Simulation summary

Crystal; Case; Functional; Remark; Mean energy of the minority-spin Hf d level in the conduction band (above the valence band edge) [eV]; Bottom of the minority-spin Hf d level in the conduction band (above the valence band edge) [eV]; Top of the minority-spin Hf d level in the conduction band (above the valence band edge) [eV]; Filling of the minority-spin Hf d level in the conduction band [%]; Share on Hf of the minority-spin Hf d level in the conduction band [%]
InAs:Hf (F-43m, N_Hf = 5.6×10²⁰ cm⁻³, 3.12% of In sites); periodic array of neutral dopants, at the undoped r2SCAN+rVV10 lattice, no spin-orbit coupling; r2SCAN; "not checked against measurements; dopant states pin the Fermi level, so the carrier count is an estimate"; 1.69; 1.59; 1.80; 0.0; 46